DFT results

| crystal | case | method | remark | result |
|---|---|---|---|---|
| *SiCl4 → *SiCl3 + *Cl on C54-TiSi2(111) (Si-terminated) | - | rev-vdW-DF2 | this method missed its lab check | energy barrier for the surface reaction from the adsorbed initial state 0.61 eV; energy of the activated complex relative to the reactant in the gas phase 0.22 eV |
| cleavage of the N,N'-dimethylacetamidinate ligand from IrO(Me-amd) adsorbed on Ir(111) (both fragments remaining adsorbed) | Me-amd: N,N'-dimethylacetamidinate | r2SCAN+rVV10//rev-vdW-DF2 | the same calculation in rev-vdW-DF2 missed its lab check | energy barrier for the surface reaction from the adsorbed initial state 0.16 eV |
| decomposition of adsorbed Rh(CH3C(CH2)CH3)(CO)2 to adsorbed Rh(CO)2 and CH3C(CH2)CH3 species on the Al/Rh-terminated (110) surface of RhAl | - | RPBE//rev-vdW-DF2 | - | energy barrier for the surface reaction from the adsorbed initial state 0.30 eV |
| the reaction CH3CH2CHC* → CH3CHCHC* + H* on Rh(211) | - | optB88-vdW//rev-vdW-DF2 | the same calculation in rev-vdW-DF2 missed its lab check | energy barrier for the surface reaction from the adsorbed initial state 0.26 eV |
| the reaction Si(CH3)(OH)* → CH3* + SiOH* on Ru(0001) | - | r2SCAN+rVV10//rev-vdW-DF2 | the same calculation in rev-vdW-DF2 missed its lab check | energy barrier for the surface reaction from the adsorbed initial state 0.37 eV |
| bond scission of adsorbed CHC(C)OH that gives CHC(C)O* and H* on copper (111) | - | rev-vdW-DF2 | this method missed its lab check | energy barrier for the surface reaction from the adsorbed initial state 1.68 eV |
| Ta(NH)Cl4(ads) → TaNCl4(ads) + H(ads) on ε-TaN(10-11) (N termination) | - | r2SCAN+rVV10//rev-vdW-DF2 | the same calculation in rev-vdW-DF2 missed its lab check; a bond is so stretched that an adsorbate may be little more than its pieces; the barrier may be far too high, as the path may not begin at the reactant's lowest pose | energy barrier for the surface reaction from the adsorbed initial state 1.97 eV |
| bond scission step SiCl3OC(CH3)(CHC(CH3)(O))* → SiCl2OC(CH3)(CHC(CH3)(O))* + Cl* on the Ru/Si termination of CsCl-type RuSi(110) | - | rev-vdW-DF2 | this method missed its lab check; a lower, chelated state may have been missed | energy barrier for the surface reaction from the adsorbed initial state 0.65 eV |